Calculations on neutral beryllium on the germanium site in monoclinic BeGePAs (space group Cc) (40-atom host supercell, chemical potentials taken from the elemental phases) with DFT-PBEsol yield a defect formation energy of 1.06 eV. Calculations on a neutral platinum-site vacancy (next to 10 Fe and 2 Ni) in orthorhombic Fe8Pt3Ni (space group Pmmm) (48-atom host supercell, chemical potentials taken from the elemental phases) with SevenNet-l3i5 (machine-learned potential) yield a defect formation energy of 2.22 eV. Calculations on a neutral Sb-on-Na antisite in CsNa2SbSe4 (space group I-42m) (32-atom cell, from the pure elements) with r2SCAN+D3(BJ) yield a defect formation energy of 3.43 eV. With hybrid DFT (HSE06), we obtain for a neutral La-on-In antisite (12-fold site) in LaAuIn5 (space group P4/mmm) (28-atom cell, from the pure elements) (remark: doubtful: it includes the strain energy of another functional's geometry) a defect formation energy of -0.04 eV. Calculations on neutral gallium on the germanium site in tetragonal LaRh2GaGe (space group I4mm) (25-atom host supercell, chemical potentials taken from the elemental phases) with PET-OMat-S (machine-learned potential) yield a defect formation energy of 0.26 eV. With r2SCAN+SOC, we obtain for a neutral Sn interstitial in La8Sn5P (space group I-4) (28-atom cell, from the pure elements) (remark: doubtful: it includes the strain energy of another functional's geometry) a defect formation energy of 1.07 eV. With DFT (r2SCAN), we obtain for a neutral cadmium-site vacancy in orthorhombic ordered Mg0.5Cd0.5Te (space group Pmn21) (32-atom host supercell, chemical potentials taken from the elemental phases) a defect formation energy of 3.38 eV. With hybrid DFT (HSE06), we obtain for neutral copper in an interstitial position in trigonal TlGeSbBr6 (space group P312) (27-atom host supercell, chemical potentials taken from the elemental phases) (remark: doubtful: it includes the strain energy of another functional's geometry) a defect formation energy of 2.07 eV.